Simulation summary

r2SCAN+rVV10 on rev-vdW-DF2 geometries gives an ordered monolayer of the thiol C7H8S (R-SH → RS* + ½ H2, R = benzyl) on adsorbate-free Rh(111) surface (remark: this kind of calculation missed its lab check) a surface density that minimises the energy per adsorbed molecule (3.22, 4.02 and 4.6 compared) of 3.22 molecules/nm². BEEF-vdW on rev-vdW-DF2 geometries gives an ordered monolayer of the sulfonic acid C8H18O3S (R-SO3H → RSO3* + H*, R = octyl, H* on a surface anion) on uncoated AlN(101̄0) substrate (remark: this kind of calculation missed its lab check) a surface density that minimises the energy per adsorbed molecule (2.59, 3.24 and 4.32 compared) of 3.24 molecules/nm². optB88-vdW on rev-vdW-DF2 geometries predicts that an ordered monolayer of the carboxylic acid C9H18O2 (R-COOH → RCOO* + ½ H2, R = octyl) on adsorbate-free W(110) surface (remark: this kind of calculation missed its lab check; at one density or more, a carboxylate has bent over, and binds through its carbon too) has a surface density that minimises the energy per adsorbed molecule (3.54, 4.04 and 4.72 compared) of 3.54 molecules/nm². rev-vdW-DF2 gives an ordered monolayer of the aminosilane C10H12F5NSi (O-H* + R-SiMe2(NMe2) → O-SiMe2R* + HNMe2, R = pentafluorophenyl) on 4H-SiC(0001) slab whose top Si atoms each carry one OH (remark: this kind of calculation missed its lab check; on the hexagonally stacked one of this polytype's two terraces) a surface density that minimises the energy per adsorbed molecule (2.04, 2.44 and 3.05 compared) of 2.04 molecules/nm². r2SCAN+rVV10 on rev-vdW-DF2 geometries predicts that an ordered monolayer of the carboxylic acid C11H5F17O2 (R-COOH → RCOO* + H*, R = 1H,1H,2H,2H-perfluorodecyl, H* on a surface anion) on pristine (101̄0) surface of wurtzite ZnO (remark: this kind of calculation missed its lab check) has a surface density that minimises the energy per adsorbed molecule (1.99, 2.39 and 2.98 compared) of 2.39 molecules/nm². optB88-vdW on rev-vdW-DF2 geometries predicts that an ordered monolayer of the phosphonic acid C6H7O3P (R-PO(OH)2 → RPO3H* + ½ H2, R = phenyl) on adsorbate-free Re(0001) surface (remark: this kind of calculation missed its lab check) has a surface density that minimises the energy per adsorbed molecule (3.81, 4.36 and 5.08 compared) of 5.08 molecules/nm². optB88-vdW on rev-vdW-DF2 geometries gives an ordered monolayer of the alcohol C10H5F17O (R-OH → RO* + H*, R = 1H,1H,2H,2H-perfluorodecyl, H* on a surface anion) on bare tetragonal SrTiO3(001), TiO2-ended (remark: this kind of calculation missed its lab check) a surface density that minimises the energy per adsorbed molecule (1.65, 2.2 and 3.3 compared) of 1.65 molecules/nm². BEEF-vdW on rev-vdW-DF2 geometries predicts that an ordered monolayer of the phosphonic acid C11H25O3P (R-PO(OH)2 → RPO3H* + ½ H2, R = undecyl) on adsorbate-free Ir(111) surface (remark: this kind of calculation missed its lab check) has a surface density that minimises the energy per adsorbed molecule (3.93, 4.49 and 5.24 compared) of 4.49 molecules/nm². r2SCAN+rVV10 on rev-vdW-DF2 geometries predicts that an ordered monolayer of the thiol C11H24S (R-SH → RS* + ½ H2, R = undecyl) on uncoated RuAl(110) substrate (remark: this kind of calculation missed its lab check; r2SCAN+rVV10's magnetism here may be an artefact) has a surface density that minimises the energy per adsorbed molecule (3.19, 3.99 and 5.32 compared) of 3.99 molecules/nm². BEEF-vdW on rev-vdW-DF2 geometries predicts that an ordered monolayer of the phosphonic acid C18H39O3P (R-PO(OH)2 → RPO3H* + H*, R = octadecyl, H* on a surface anion) on bare rutile TiO2(110) (remark: this kind of calculation missed its lab check; sensitive to the slab's thickness; at one density or more, not every molecule is bonded to the surface; at one density or more, protons moved, so the layer isn't quite the equation's product) has a surface density that minimises the energy per adsorbed molecule (2.61, 3.49 and 5.23 compared) of 2.61 molecules/nm². r2SCAN+rVV10 on rev-vdW-DF2 geometries predicts that an ordered monolayer of the phosphonic acid C6H7O3P (R-PO(OH)2 → RPO3H* + ½ H2, R = phenyl) on uncoated TiC(100) substrate (remark: this kind of calculation missed its lab check) has a surface density that minimises the energy per adsorbed molecule (3.06, 3.57 and 4.29 compared) of 3.57 molecules/nm². BEEF-vdW on rev-vdW-DF2 geometries gives an ordered monolayer of the alkyne C14H26 (R-C≡CH → RCC* + ½ H2, R = dodecyl) on bare Ni(111) (remark: this kind of calculation missed its lab check) a surface density that minimises the energy per adsorbed molecule (3.85, 4.81 and 5.5 compared) of 3.85 molecules/nm². optB88-vdW on rev-vdW-DF2 geometries predicts that an ordered monolayer of the thiol C6H6S (R-SH → RS* + ½ H2, R = phenyl) on bare CoSi2(111), ending in a Si-Co-Si trilayer (remark: this kind of calculation missed its lab check) has an optimal packing density in terms of energy per molecule, comparing 3.28 and 4.1 of 3.28 molecules/nm². optB88-vdW on rev-vdW-DF2 geometries predicts that an ordered monolayer of the phosphonic acid C10H6F17O3P (R-PO(OH)2 → RPO3H* + H*, R = 1H,1H,2H,2H-perfluorodecyl, H* on a surface anion) on bare GaN(10-10) (remark: this kind of calculation missed its lab check; at one density or more, protons moved, so the layer isn't quite the equation's product) has a surface density that minimises the energy per adsorbed molecule (2.03, 2.43 and 3.04 compared) of 3.04 molecules/nm². optB88-vdW on rev-vdW-DF2 geometries predicts that an ordered monolayer of the phosphonic acid C6H6F9O3P (R-PO(OH)2 → RPO3H* + ½ H2, R = 1H,1H,2H,2H-perfluorohexyl) on adsorbate-free Al(111) surface (remark: this kind of calculation missed its lab check) has a surface density that minimises the energy per adsorbed molecule (2.42, 2.9 and 3.63 compared) of 3.63 molecules/nm². BEEF-vdW on rev-vdW-DF2 geometries gives an ordered monolayer of the carboxylic acid C13H10O2 (R-COOH → RCOO* + H*, R = biphenyl-4-yl, H* on a surface anion) on pristine (001) facet of monoclinic-phase HfO₂ (remark: this kind of calculation missed its lab check; at one density or more, includes a rearrangement of the surface) an optimal packing density in terms of energy per molecule, comparing 2.53 and 3.79 of 2.53 molecules/nm².